Relaxed structures from a DFT study of S on As's site at the Al core of the 30° Shockley partial in AlAs (F-43m)

They can include metastable forms and reference structures, such as a clean host or a free molecule. Learned potentials proposed many of the starting structures, and made any amorphous part.

The defect in the dipole's cell (Al288As287S, charge +2, net moment 1 μB), relaxed in r2SCAN:
576
Lattice="21.4726 -19.6914 0.9582 20.3661 19.6914 -0.876 0 0 16.0645" pbc="T T T"
As 12.513 9.417 -0.377
Al 14.848 10.23 -0.258
Al 28.766 10.238 -0.312
As 17.217 6.142 -0.205
As 24.184 6.132 -0.171
Al 19.541 6.952 -0.171
Al 26.486 6.957 -0.225
As 19.514 9.409 -0.188
As 26.463 9.407 -0.231
Al 21.833 10.224 -0.181
As 14.874 12.7 -0.237
Al 17.21 13.509 -0.161
Al 24.148 13.499 -0.177
As 21.947 2.854 -0.088
Al 17.287 3.687 -0.137
Al 24.251 3.679 -0.11
As 21.835 12.682 -0.148
As 17.272 15.972 -0.076
As 24.17 15.957 -0.102
Al 15.24 0.417 0.04
Al 22.066 0.399 0.034
Al 19.608 16.805 -0.05
As 12.995 -0.46 0.127
Al 26.903 -2.872 0.232
Al 13.017 -2.922 0.28
As 29.339 -6.957 0.385
As 31.685 -3.606 0.374
Al 10.745 -6.305 0.464
Al 31.667 -6.101 0.476
As 10.78 -3.896 0.47
As 8.403 -7.015 0.593
Al 6.103 -2.902 0.71
Al 34.025 -2.813 0.814
As 6.148 -0.43 0.849
Al 3.909 0.443 0.954
As 41.259 -0.421 1.052
Al 38.961 0.414 1.11
As 34.178 -0.334 1.196
As 4.234 2.885 1.205
Al 6.596 3.685 1.272
As 6.653 6.146 1.373
Al 34.543 3.766 1.469
As 34.562 6.195 1.509
Al 9 6.931 1.554
Al 11.346 10.259 1.609
As 11.44 2.819 1.664
S 32.239 3.058 1.651
As 13.707 6.139 1.708
Al 29.94 7.019 1.662
As 29.941 9.456 1.678
As 9.597 -0.614 1.756
Al 13.764 3.679 1.784
Al 27.706 3.699 1.842
As 20.707 6.133 1.845
As 27.658 6.15 1.776
Al 16.038 6.955 1.789
Al 23.021 6.95 1.837
As 16.021 9.417 1.762
As 22.992 9.405 1.824
Al 18.349 10.229 1.817
Al 25.303 10.222 1.786
As 18.364 12.691 1.849
As 25.299 12.675 1.815
As 30.101 -0.405 1.93
As 18.461 2.862 1.894
As 25.42 2.856 1.902
Al 20.777 3.678 1.909
Al 20.687 13.509 1.869
Al 23.059 16.803 1.932
As 23.255 -0.425 2.045
Al 25.554 0.4 2.018
As 20.738 15.97 1.952
As 16.309 -0.414 2.103
Al 11.787 0.405 2.054
Al 18.612 0.41 2.058
As 18.747 -16.817 2.201
Al 21.073 -15.984 2.164
As 21.141 -13.525 2.243
As 21.08 -3.694 2.182
Al 16.441 -2.87 2.21
Al 23.395 -2.88 2.187
Al 16.529 -12.694 2.304
Al 23.469 -12.707 2.253
As 16.524 -10.242 2.33
As 23.492 -10.246 2.282
Al 18.844 -9.424 2.284
Al 25.821 -9.432 2.326
As 18.821 -6.967 2.268
As 25.815 -6.968 2.298
Al 14.184 -6.162 2.35
Al 21.139 -6.151 2.251
As 14.142 -3.705 2.308
As 28.106 -3.681 2.277
Al 30.429 -2.833 2.313
Al 32.219 0.704 2.324
Al 28.143 -6.149 2.369
Al 9.565 -3.015 2.396
As 30.495 -10.28 2.468
Al 11.895 -9.443 2.464
As 11.882 -7 2.496
As 32.84 -6.948 2.513
Al 7.24 -6.207 2.614
Al 35.181 -6.156 2.716
As 7.255 -3.757 2.668
Al 7.499 0.414 2.736
As 35.234 -3.683 2.796
Al 37.594 -2.888 2.898
As 2.833 -0.423 2.968
Al 0.542 0.42 3.021
As 37.809 -0.429 3.1
Al 35.516 0.37 3.192
As 7.817 2.824 3.265
As 35.62 2.855 3.432
Al 33.44 7.014 3.549
Al 10.188 3.59 3.606
As 10.181 6.074 3.591
As 31.118 6.239 3.643
As 12.512 9.416 3.64
Al 31.128 3.823 3.715
Al 12.511 6.938 3.694
Al 28.778 10.245 3.704
As 28.899 2.85 3.816
As 14.945 2.857 3.832
As 17.211 6.135 3.811
As 24.192 6.135 3.843
Al 19.536 6.95 3.846
Al 26.495 6.965 3.791
As 19.514 9.41 3.827
As 26.472 9.417 3.783
Al 14.846 10.234 3.758
Al 21.834 10.228 3.835
As 14.866 12.704 3.778
Al 24.162 13.51 3.838
As 21.954 2.857 3.926
Al 17.276 3.676 3.883
Al 24.256 3.68 3.905
As 21.845 12.689 3.866
Al 17.202 13.508 3.859
As 17.256 15.971 3.949
As 24.216 15.974 3.911
Al 22.1 0.403 4.046
Al 28.985 0.373 3.981
Al 19.59 16.802 3.971
As 19.802 -0.418 4.059
As 26.692 -0.427 4.056
Al 15.085 0.41 4.077
As 22.214 -16.811 4.165
Al 17.584 -15.985 4.212
Al 24.55 -15.983 4.177
As 17.611 -3.695 4.214
As 24.577 -3.699 4.216
Al 19.917 -2.873 4.182
As 12.748 -0.428 4.191
As 17.663 -13.527 4.297
As 24.625 -13.524 4.264
Al 19.986 -12.703 4.258
Al 26.96 -12.711 4.329
As 20 -10.244 4.289
As 26.995 -10.244 4.346
Al 22.324 -9.427 4.286
As 15.357 -6.972 4.341
As 22.307 -6.968 4.267
Al 24.632 -6.158 4.292
Al 17.666 -6.149 4.278
Al 12.958 -2.881 4.301
Al 26.896 -2.877 4.253
As 13.071 -10.246 4.44
Al 15.381 -9.422 4.351
As 29.345 -6.95 4.399
As 31.707 -3.593 4.382
Al 29.33 -9.431 4.452
Al 10.69 -6.145 4.489
Al 31.673 -6.091 4.487
As 10.646 -3.657 4.501
As 8.397 -6.996 4.609
Al 6.174 -2.9 4.721
Al 34.082 -2.863 4.817
As 6.431 -0.434 4.815
Al 4.089 0.412 4.939
Al 32.289 0.699 4.918
As 41.208 -0.424 5.086
As 34.411 -0.443 5.231
Al 38.918 0.414 5.151
As 4.262 2.869 5.21
Al 6.612 3.674 5.27
As 6.661 6.139 5.376
Al 34.585 3.787 5.484
As 34.602 6.222 5.533
Al 9.003 6.931 5.563
Al 11.345 10.261 5.623
As 11.396 2.789 5.705
As 32.3 3.02 5.67
As 13.694 6.12 5.728
Al 29.954 7.001 5.689
As 29.945 9.443 5.692
Al 13.741 3.654 5.81
Al 27.725 3.694 5.827
As 27.664 6.146 5.787
Al 16.029 6.945 5.804
As 16.017 9.409 5.775
As 22.991 9.404 5.839
Al 18.347 10.223 5.832
Al 25.303 10.217 5.802
As 25.294 12.669 5.835
As 18.465 2.863 5.907
As 25.43 2.857 5.912
Al 20.78 3.678 5.922
As 20.709 6.134 5.859
Al 23.022 6.949 5.85
As 18.365 12.685 5.862
Al 20.689 13.507 5.881
Al 23.064 16.808 5.934
As 30.293 -0.358 5.973
Al 18.624 0.41 6.04
As 20.744 15.969 5.958
As 16.328 -0.42 6.055
As 23.25 -0.423 6.078
Al 25.546 0.402 6.053
As 18.724 -16.814 6.207
Al 21.055 -15.982 6.176
As 21.082 -3.69 6.205
Al 16.441 -2.875 6.209
Al 23.396 -2.878 6.207
As 21.136 -13.523 6.259
Al 16.546 -12.67 6.324
Al 23.463 -12.699 6.269
As 23.492 -10.239 6.297
Al 18.854 -9.412 6.304
Al 25.822 -9.426 6.343
As 18.825 -6.958 6.29
As 25.822 -6.961 6.313
Al 14.188 -6.167 6.349
Al 21.143 -6.147 6.27
As 14.143 -3.713 6.285
As 28.128 -3.669 6.286
Al 30.453 -2.803 6.317
Al 11.656 0.39 6.272
As 16.538 -10.222 6.353
Al 11.896 -9.449 6.449
As 11.884 -7.007 6.442
Al 28.152 -6.139 6.382
As 30.496 -10.28 6.481
As 32.836 -6.947 6.528
Al 7.235 -6.219 6.641
Al 9.536 -3.011 6.633
Al 35.18 -6.168 6.745
As 7.231 -3.774 6.722
As 35.23 -3.7 6.841
Al 37.584 -2.885 6.927
As 2.865 -0.416 6.916
Al 0.569 0.421 6.994
Al 7.364 0.438 6.958
As 37.77 -0.423 7.161
As 9.538 -0.606 7.255
Al 35.488 0.448 7.255
As 7.777 2.858 7.302
As 35.671 2.9 7.467
Al 10.164 3.607 7.636
As 10.172 6.086 7.609
Al 33.435 7.024 7.557
Al 31.116 3.777 7.689
As 31.124 6.216 7.681
Al 12.506 6.939 7.71
As 12.512 9.416 7.654
Al 28.771 10.229 7.716
As 14.968 2.86 7.845
As 28.864 2.888 7.849
As 17.217 6.143 7.827
Al 26.494 6.951 7.804
As 19.513 9.41 7.844
As 26.467 9.403 7.798
Al 14.849 10.224 7.775
As 14.877 12.69 7.796
Al 29.055 0.445 7.94
As 21.952 2.856 7.941
Al 17.288 3.688 7.896
Al 24.258 3.678 7.915
As 24.188 6.132 7.858
Al 19.541 6.952 7.861
Al 21.833 10.224 7.851
As 21.834 12.682 7.884
Al 17.211 13.504 7.873
Al 24.148 13.498 7.855
As 24.169 15.956 7.93
As 17.276 15.967 7.959
Al 19.611 16.803 7.985
As 19.763 -0.414 8.08
As 26.761 -0.415 8.056
Al 15.239 0.418 8.071
Al 22.07 0.401 8.064
As 22.219 -16.811 8.167
Al 17.62 -15.976 8.248
Al 24.556 -15.985 8.178
As 17.593 -3.686 8.232
As 24.59 -3.69 8.23
Al 19.904 -2.869 8.198
As 12.994 -0.46 8.158
As 17.677 -13.518 8.316
As 24.627 -13.526 8.27
Al 19.995 -12.696 8.278
Al 26.965 -12.722 8.338
As 20.009 -10.238 8.306
Al 22.33 -9.422 8.304
As 22.316 -6.963 8.283
Al 24.639 -6.151 8.307
Al 17.656 -6.143 8.295
Al 13.017 -2.922 8.312
Al 26.912 -2.871 8.259
As 26.995 -10.253 8.36
Al 15.371 -9.413 8.369
As 15.342 -6.96 8.361
As 29.341 -6.956 8.415
As 31.688 -3.602 8.403
As 13.054 -10.22 8.458
Al 29.329 -9.437 8.466
Al 10.745 -6.306 8.496
Al 31.668 -6.098 8.505
As 10.78 -3.896 8.502
As 8.405 -7.022 8.623
Al 6.103 -2.903 8.743
Al 34.046 -2.86 8.841
As 6.147 -0.43 8.882
Al 3.908 0.443 8.987
As 41.276 -0.424 9.091
Al 38.984 0.414 9.149
As 34.255 -0.397 9.225
As 4.229 2.886 9.235
Al 6.593 3.684 9.303
As 6.651 6.145 9.404
Al 34.579 3.777 9.504
As 34.595 6.214 9.542
Al 8.998 6.93 9.586
Al 11.345 10.255 9.64
As 11.44 2.818 9.696
As 32.261 3.045 9.713
As 13.706 6.139 9.74
Al 29.949 7.016 9.696
As 29.942 9.455 9.712
As 9.596 -0.615 9.787
Al 13.764 3.679 9.816
As 27.662 6.149 9.808
Al 16.038 6.954 9.822
As 16.021 9.416 9.797
Al 25.307 10.218 9.816
As 25.3 12.673 9.846
As 18.464 2.863 9.926
As 25.419 2.858 9.932
Al 20.782 3.678 9.939
Al 27.707 3.697 9.866
As 20.709 6.134 9.876
Al 23.024 6.949 9.867
As 22.994 9.404 9.855
Al 18.349 10.227 9.85
As 18.364 12.688 9.884
Al 20.688 13.507 9.902
As 30.121 -0.426 10.027
Al 25.559 0.403 10.04
As 20.739 15.968 9.987
Al 23.06 16.802 9.965
As 16.308 -0.413 10.134
As 23.259 -0.423 10.074
Al 11.786 0.404 10.086
Al 18.611 0.411 10.088
Al 32.263 0.671 10.136
As 18.762 -16.816 10.233
Al 21.081 -15.983 10.196
As 21.083 -3.69 10.213
Al 16.441 -2.868 10.242
Al 23.398 -2.877 10.217
As 21.146 -13.524 10.276
Al 16.542 -12.675 10.336
Al 23.471 -12.706 10.285
As 23.493 -10.245 10.314
Al 18.853 -9.413 10.316
As 18.826 -6.959 10.3
As 25.815 -6.97 10.33
Al 21.143 -6.146 10.282
As 14.142 -3.703 10.34
As 28.105 -3.689 10.308
As 16.537 -10.226 10.362
Al 25.821 -9.433 10.358
Al 14.184 -6.16 10.382
Al 28.142 -6.156 10.4
Al 9.565 -3.016 10.428
Al 30.432 -2.864 10.355
As 30.494 -10.282 10.5
Al 11.896 -9.441 10.496
As 11.882 -6.998 10.528
As 32.838 -6.953 10.543
Al 7.243 -6.212 10.644
As 7.256 -3.761 10.699
Al 35.183 -6.175 10.753
As 35.241 -3.707 10.834
Al 7.498 0.414 10.768
Al 37.598 -2.898 10.932
As 2.837 -0.424 11.004
As 37.821 -0.437 11.136
Al 0.549 0.42 11.06
Al 35.549 0.402 11.208
As 7.816 2.824 11.296
As 35.683 2.871 11.47
Al 10.187 3.59 11.638
As 10.18 6.074 11.623
Al 33.439 7.012 11.567
Al 31.105 3.842 11.735
As 31.109 6.262 11.702
Al 12.51 6.936 11.726
As 12.512 9.414 11.672
Al 28.78 10.243 11.738
As 17.212 6.134 11.844
Al 26.497 6.964 11.82
As 26.473 9.416 11.816
Al 14.846 10.231 11.794
As 14.867 12.701 11.819
As 14.945 2.857 11.864
As 28.87 2.871 11.872
Al 17.277 3.676 11.915
Al 24.261 3.681 11.938
As 24.193 6.136 11.876
Al 19.537 6.949 11.877
As 19.515 9.408 11.86
Al 21.836 10.226 11.866
As 21.847 12.687 11.899
Al 17.203 13.505 11.893
Al 24.164 13.508 11.869
As 24.218 15.973 11.943
Al 28.952 0.406 12.022
As 21.957 2.858 11.959
As 17.257 15.969 11.985
Al 19.591 16.8 12.006
As 19.799 -0.418 12.088
As 26.679 -0.431 12.086
Al 15.085 0.41 12.109
Al 22.095 0.404 12.071
As 22.216 -16.811 12.202
Al 24.551 -15.984 12.211
As 17.611 -3.693 12.246
As 24.575 -3.699 12.248
Al 19.917 -2.872 12.213
As 12.748 -0.427 12.223
Al 17.626 -15.979 12.257
As 17.676 -13.52 12.328
As 24.625 -13.525 12.297
Al 19.994 -12.698 12.292
As 20.005 -10.24 12.321
Al 22.327 -9.425 12.318
As 22.308 -6.966 12.299
Al 24.632 -6.159 12.324
Al 17.667 -6.148 12.31
Al 12.958 -2.881 12.333
Al 26.894 -2.882 12.283
Al 26.96 -12.713 12.362
As 26.993 -10.247 12.379
Al 15.381 -9.419 12.381
As 15.357 -6.97 12.373
As 29.341 -6.956 12.432
As 31.701 -3.614 12.422
As 13.072 -10.245 12.472
Al 29.329 -9.436 12.485
Al 10.69 -6.144 12.521
Al 31.671 -6.11 12.522
As 10.646 -3.656 12.533
As 8.398 -6.998 12.643
Al 6.175 -2.901 12.752
Al 34.07 -2.887 12.838
As 6.434 -0.435 12.847
Al 4.093 0.412 12.974
As 41.207 -0.425 13.122
Al 32.229 0.661 13.116
As 34.374 -0.44 13.206
Al 38.918 0.417 13.188
As 4.264 2.868 13.244
Al 6.613 3.674 13.303
As 6.662 6.139 13.409
Al 34.588 3.777 13.49
As 34.596 6.213 13.555
Al 9.004 6.931 13.596
As 11.396 2.789 13.737
As 32.287 3.009 13.713
Al 29.946 7.011 13.728
As 29.943 9.451 13.737
Al 11.346 10.257 13.657
Al 13.741 3.654 13.842
As 13.695 6.12 13.761
As 27.658 6.154 13.827
Al 16.03 6.944 13.837
As 16.018 9.408 13.81
Al 25.303 10.217 13.833
As 18.466 2.862 13.939
Al 27.717 3.703 13.876
As 20.709 6.133 13.892
Al 23.022 6.949 13.882
As 22.991 9.403 13.871
Al 18.348 10.222 13.865
As 18.367 12.685 13.896
As 25.294 12.669 13.867
Al 20.691 13.506 13.913
As 30.224 -0.396 14.009
As 25.426 2.86 13.957
Al 20.78 3.677 13.954
As 20.745 15.968 13.991
Al 23.066 16.807 13.966
As 16.328 -0.421 14.087
As 23.233 -0.425 14.104
Al 18.624 0.409 14.072
Al 25.523 0.404 14.078
Al 21.064 -15.982 14.22
As 21.079 -3.692 14.237
Al 16.441 -2.875 14.242
Al 23.393 -2.88 14.238
As 18.736 -16.814 14.261
As 21.137 -13.523 14.294
Al 16.543 -12.675 14.349
Al 23.464 -12.7 14.304
As 23.491 -10.241 14.33
Al 18.852 -9.415 14.335
As 18.823 -6.961 14.322
As 25.817 -6.965 14.347
Al 21.141 -6.149 14.302
As 14.143 -3.713 14.317
As 28.115 -3.678 14.322
Al 11.658 0.391 14.305
As 16.535 -10.226 14.383
Al 25.821 -9.43 14.377
Al 14.187 -6.167 14.381
Al 28.147 -6.149 14.417
Al 30.443 -2.843 14.361
As 30.496 -10.281 14.515
Al 11.895 -9.448 14.478
As 11.884 -7.006 14.475
As 32.837 -6.95 14.565
Al 7.235 -6.218 14.673
Al 9.537 -3.011 14.666
Al 35.175 -6.156 14.779
As 7.232 -3.773 14.754
As 35.217 -3.679 14.88
As 2.866 -0.417 14.949
Al 37.576 -2.884 14.957
Al 0.569 0.42 15.028
Al 7.367 0.438 14.99
As 37.731 -0.416 15.181
As 9.54 -0.606 15.288
Al 35.439 0.445 15.292
As 7.779 2.858 15.334
As 35.632 2.897 15.501
As 10.173 6.087 15.642
Al 33.435 7.025 15.576
Al 10.165 3.608 15.668
Al 31.119 3.776 15.731
As 31.128 6.205 15.722
Al 12.508 6.94 15.743
As 14.968 2.859 15.877
As 28.879 2.882 15.9
Al 29.003 0.432 15.978
As 19.76 -0.417 16.114
As 26.719 -0.418 16.077
As 22.225 -16.812 16.208
Al 24.561 -15.985 16.215
Al 19.902 -2.872 16.231
Al 17.604 -15.976 16.289
As 17.667 -13.52 16.347
As 24.628 -13.526 16.304
Al 19.99 -12.7 16.311
As 20.004 -10.242 16.338
Al 22.327 -9.426 16.337
As 22.312 -6.967 16.316
Al 24.635 -6.154 16.34
Al 17.654 -6.146 16.328
As 17.591 -3.689 16.264
As 24.583 -3.694 16.263
Al 26.966 -12.722 16.371
As 26.995 -10.253 16.393
Al 15.37 -9.417 16.398
As 15.34 -6.964 16.393
As 13.051 -10.223 16.489
Al 29.329 -9.437 16.5
